LDA run on polar o-phase HfO2 (Pca2_1) doped with Al on 6.25% of cation sites, with 1.56% of the O sites vacant for charge compensation and a further 1.56% vacant uncompensated, zero stress, single Hf30Al2O62 SQS, single domain, axis 1 ∥ long axis, axis 3 ∥ P (fluorite reference) (remark: not checked against measurements) finished: C11 = 388 GPa, C22 = 401 GPa, C33 = 401 GPa, C23 = 141 GPa, C13 = 128 GPa, C12 = 159 GPa
LDA run on Be-Zr co-doped wurtzite AlN with 8.33% Be and 8.33% Zr on the cation sites, cell and ions relaxed to zero stress, one Al40Be4Zr4N48 SQS cell, single ferroelectric domain (remark: not checked against measurements) finished: C11 = 355 GPa, C12 = 145 GPa, C13 = 126 GPa, C33 = 296 GPa, C44 = 104 GPa
PBEsol run on polar orthorhombic (Pca21) Hf0.5Zr0.5O2 with Co on 6.25% of the cation sites and compensating vacancies on 3.12% of the O sites, stress-free, one quasi-random Hf15Zr15Co2O62 cell, single domain, axis 1 the long one and 3 along the polarization as counted from fluorite (remark: not checked against measurements; the gap is narrow, which makes responses unsure) finished: C11 = 346 GPa, C22 = 358 GPa, C33 = 368 GPa, C23 = 128 GPa, C13 = 116 GPa, C12 = 141 GPa
LDA run on silicon-doped wurtzite AlN (6.25% of the cation sites) with 2.08% compensating cation vacancies, (0001) monodomain film, in-plane biaxial strain -1%, a single quasi-random Al44Si3N48 configuration (remark: not checked against measurements) finished: C11 = 402 GPa, C12 = 153 GPa, C13 = 110 GPa, C33 = 388 GPa, C44 = 108 GPa